Formula; Case; Theory; Remark; Result
polar orthorhombic Hf0.5Zr0.5O2 (space group 29) with cation-site Sc at 6.25% and compensating O vacancies on 1.56% of the O sublattice; (001) film at -1% biaxial strain, one quasi-random Hf15Zr15Sc2O63 cell; r2SCAN+rVV10; -; "average dynamical charge of Sc, Born (transverse) 3.93 e; average dynamical charge of Hf, Born (transverse) 5.22 e; average dynamical charge of Zr, Born (transverse) 5.31 e; average dynamical charge of O, Born (transverse) -2.63 e"
monoclinic (P21/c) ZrO2 with Sc on 6.25% of the cation sites and compensating vacancies on 1.56% of the O sites; clamped to the polar phase's (001) plane at +1% biaxial strain, in its own lowest orientation, one quasi-random Zr30Sc2O63 cell; r2SCAN+rVV10; -; "average dynamical charge of Sc, Born (transverse) 3.90 e; average dynamical charge of Zr, Born (transverse) 5.26 e; average dynamical charge of O, Born (transverse) -2.63 e"
monoclinic (P21/c) HfO2 with Sc on 6.25% of the cation sites and compensating vacancies on 1.56% of the O sites; clamped to the polar phase's (111) plane at -1% biaxial strain, in its own lowest orientation, one quasi-random Hf30Sc2O63 cell; r2SCAN+rVV10; the monoclinic phase is strongly distorted; "average dynamical charge of Sc, Born (transverse) 3.92 e; average dynamical charge of Hf, Born (transverse) 5.15 e; average dynamical charge of O, Born (transverse) -2.58 e"